formula & case & method & remark & energy with respect to 0.5 SrTiO$_3$ + 0.5 CaTiO$_3$ in their perovskite phases [meV per formula unit] \\
\hline
(110) superlattice composed of the perovskites SrTiO$_3$ and CaTiO$_3$ & 2:2 cation layers per repeat, no external stress & PBEsol & not checked against measurements & 55.7 \\